Compound; Space group; Method; Result
Ni8Pt2Cu; C2/m, No. 12; r2SCAN + spin-orbit coupling; "anisotropy constant K 1.26 MJ/m³; E_MCA 0.13 meV per magnetic atom; anisotropy field 5.3 T; magnetic hardness parameter 2.09; theoretical maximum energy product 72 kJ/m³"
SrTcO3; Imma, No. 74; r2SCAN + spin-orbit coupling; "anisotropy constant K 0.34 MJ/m³; E_MCA 0.13 meV per magnetic atom"
ScMnCoSi2; I-4m2, No. 119; r2SCAN + spin-orbit coupling; "anisotropy constant K -0.13 MJ/m³; E_MCA -0.029 meV per magnetic atom"
La2FeN2; I4/mmm; r2SCAN + spin-orbit coupling; "anisotropy constant K 0.13 MJ/m³; E_MCA 0.071 meV per magnetic atom"